crystal & symmetry & case & theory & remark & γ$_{surf}$ [J m-2] \\
\hline
NaGaO2 & Pna21 & (010) surface, 7.2 Å film & HSE03 & doubtful: it includes the strain energy of another functional's geometry & 1.2 \\
ZnCo$_4$ & I4/m & (100) face, 8.3 Å film & hybrid DFT (HSE06) & doubtful: it includes the strain energy of another functional's geometry & 1.6 \\
Zn$_5$SrBa$_4$ & P4/mmm & (110) face, 8.4 Å film & hybrid DFT (HSE06) & doubtful: it includes the strain energy of another functional's geometry & 0.5 \\
GeSiO$_4$ & P$\bar{4}$2$_1$m & (001) face, 5.6 Å film & SevenNet-l3i5 (machine-learned potential) & - & 0.7 \\
RhIrLa$_2$Mg$_4$ & Amm2 & (010) face, 10.4 Å film & hybrid DFT (HSE06) & doubtful: it includes the strain energy of another functional's geometry & 0.9 \\
ZrPbO4 & I41md & (110) surface, 12.3 Å film & DFT (PBEsol) & - & 1.0 \\
AlZn$_2$Y$_2$ & P4/mbm & (100) face, 6.9 Å film & r2SCAN+rVV10 & - & 1.4 \\
CoAsTe & P2$_1$3 & (001) face, 8.9 Å film & DFT (r2SCAN) & - & 0.8 \\
Bi$_2$AgPt & P$\bar{3}$m1 & (11$\bar{2}$0) face, 8.9 Å film & DFT (r2SCAN) & - & 0.7 \\
NaO3 & Imm2 & (010) surface, 13.5 Å film & DFT (PBEsol) & - & 0.5 \\
Ti2PdN & R-3m & (11-20) surface, 5.9 Å film & HISS & doubtful: it includes the strain energy of another functional's geometry & 2.1 \\
TaIrCo & P63/mmc & (10-10) surface, 7.3 Å film & PET-OMat-S (machine-learned potential) & - & 2.4 \\